Computed values

## AlB2-type titanium diboride (space group P6/mmm), -3% (11-20) biaxial strain
r2SCAN meta-GGA results
density of states within about 0.2 eV of the Fermi level: 0.111 states/eV per atom
energy relative to the unstrained cell: 34.20 meV/atom
mean in-plane stress, positive in tension: -22.33 GPa

## orthorhombic InBNSb (space group Pmm2)
DFT (PBEsol) results
density of states within about 0.2 eV of the Fermi level: 0.253 states/eV per atom
mean Fermi velocity: 7.302 10⁵ m/s

## monoclinic TaWMo$_2$ (space group P2/m), +1% (001) biaxial strain
revPBE results
density of states within about 0.2 eV of the Fermi level: 0.422 states/eV per atom
mean Fermi velocity: 7.104 10⁵ m/s
energy relative to the unstrained cell: 4.440 meV/atom
mean in-plane stress, positive in tension: 4.023 GPa

## cubic iridium (space group Im-3m)
DFT (PBE) results
remark: doubtful
density of states within about 0.2 eV of the Fermi level: 1.691 states/eV per atom
mean Fermi velocity: 4.026 10⁵ m/s

## tetragonal chromium arsenate (space group I-4)
DFT (PBE) results
density of states within about 0.2 eV of the Fermi level: 0.668 states/eV per atom
spin polarisation near the Fermi level: 100 %
largest spin moment on one atom: 2.252 μB

## FePtNi6 (space group Pmm2), -1.5% biaxial strain in the (001) plane, other dimensions held
DFT (PBEsol) results
density of states within about 0.2 eV of the Fermi level: 1.260 states/eV per atom
spin polarisation near the Fermi level: -71.62 %
largest spin moment on one atom: 2.944 μB

## rhombohedral Mo$_3$Cr$_3$Si$_2$ (space group R32), ε = +3% along [0001], all other strain components zero
DFT (PBE) results
density of states within about 0.2 eV of the Fermi level: 0.682 states/eV per atom
energy relative to the unstrained cell: 14.11 meV/atom
uniaxial stress, positive in tension: 11.13 GPa

## trigonal Pt$_2$GaAl$_2$ (space group P3m1)
DFT (PBE) results
density of states within about 0.2 eV of the Fermi level: 0.175 states/eV per atom

## L12 Pt$_3$Sn (space group Pm-3m), under 2 GPa
DFT (PBE) results
density of states within about 0.2 eV of the Fermi level: 0.298 states/eV per atom
mean Fermi velocity: 3.044 10⁵ m/s

## MnP-type NiSi (space group Pnma)
r2SCAN meta-GGA results
density of states within about 0.2 eV of the Fermi level: 0.272 states/eV per atom

## tetragonal Y2PdCdSn4 (space group P4/mmm, #123)
DFT (PBE) results
density of states within about 0.2 eV of the Fermi level: 0.449 states/eV per atom

## rhombohedral ordered ZnSe$_{0.5}$Te$_{0.5}$ (space group R-3m)
PW91 results
density of states within about 0.2 eV of the Fermi level: 0.309 states/eV per atom
mean Fermi velocity: 6.227 10⁵ m/s